Crystal	Symmetry	measured	Functional	Result
RuLaSi	P4/nmm	-	r2SCAN+rVV10	density 6.98 g/cm³; energy above competing phases -35 meV/atom; cohesive energy 6.08 eV/atom; states at Fermi level 0.73 per eV per atom
Ga<sub>2</sub>Ca<sub>4</sub>As<sub>2</sub>S<sub>3</sub>	R-3m	-	GGA-PBEsol	density 3.67 g/cm³
Nb<sub>2</sub>Hg<sub>2</sub>O<sub>7</sub>	P4<sub>1</sub>2<sub>1</sub>2	-	r²SCAN	density 8.05 g/cm³; energy above competing phases -12 meV/atom; cohesive energy 5.07 eV/atom
Pb3(AsO4)2	R-3m	Pb3(AsO4)2 (phase not stated): density = 7.8 g/cm³	r2SCAN+rVV10	density 8.07 g/cm³; energy above competing phases 14 meV/atom; cohesive energy 4.42 eV/atom
Pt<sub>2</sub>PdIr<sub>2</sub>Li<sub>5</sub>	Amm2	-	r2SCAN+rVV10	density 11.40 g/cm³; energy above competing phases 30 meV/atom; cohesive energy 4.37 eV/atom; states at Fermi level 0.36 per eV per atom
NiMg<sub>2</sub>H<sub>4</sub>	Fddd	NiMg2H4 (C2/c): density = 2.685 g/cm³	r²SCAN	density 2.88 g/cm³; energy above competing phases 145 meV/atom; cohesive energy 2.64 eV/atom
AgCaNaO<sub>2</sub>	I4mm	-	LAK	density 4.43 g/cm³
NaB<sub>2</sub>AsO<sub>6</sub>	Fdd2	-	r²SCAN	density 3.35 g/cm³; energy above competing phases 101 meV/atom; cohesive energy 5.35 eV/atom
BiNaCs<sub>2</sub>Br<sub>6</sub>	Fm-3m	-	r2SCAN+rVV10	density 4.46 g/cm³; energy above competing phases 8 meV/atom; cohesive energy 2.97 eV/atom
PtCaN	P4<sub>2</sub>/mmc	-	r2SCAN+rVV10	density 8.32 g/cm³; energy above competing phases 7 meV/atom; cohesive energy 5.23 eV/atom; states at Fermi level 0.30 per eV per atom
ReTiScC<sub>3</sub>	P-6m2	-	r²SCAN	density 8.24 g/cm³; cohesive energy 7.06 eV/atom; states at Fermi level 0.05 per eV per atom
Ti<sub>4</sub>CNH<sub>2</sub>	R-3m	-	r²SCAN	density 4.72 g/cm³; energy above competing phases 75 meV/atom; cohesive energy 5.47 eV/atom; states at Fermi level 0.50 per eV per atom
CsTlTe3	Pmmn	-	r2SCAN+rVV10	density 6.27 g/cm³; cohesive energy 2.69 eV/atom
scheelite-type ReKO<sub>4</sub>	-	density = 4.68 g/cm³ (tetragonal)	r²SCAN	density 4.73 g/cm³; energy above competing phases -211 meV/atom; cohesive energy 5.35 eV/atom
TiCsF<sub>5</sub>	P4/m	-	r²SCAN	density 3.39 g/cm³; energy above competing phases 42 meV/atom; cohesive energy 4.97 eV/atom
MoSnO<sub>2</sub>F<sub>4</sub>	P-42<sub>1</sub>m	-	r²SCAN	density 3.91 g/cm³; energy above competing phases 124 meV/atom; cohesive energy 4.62 eV/atom